Computed values

NaInW₂O₈ (sodium indium tungstate) in P2/c by r2SCAN -> net magnetic moment μ 0.00 μB/atom
ZrPdAu in Cmcm by r2SCAN -> net magnetic moment μ 0.00 μB/atom